DFT results

G₀W₀@r2SCAN gives Cd2CoO4 (Fddd) (start: r²SCAN) a fundamental gap from single-shot GW on top of r²SCAN of 1.65 eV, a minimum spin-conserving direct band gap (r2SCAN+G0W0) of 1.80 eV, a splitting between majority- and minority-spin conduction band minima in r²SCAN-based G0W0 of 0.00 eV and a VBM spin splitting from G0W0 with an r2SCAN starting point of 0.00 eV.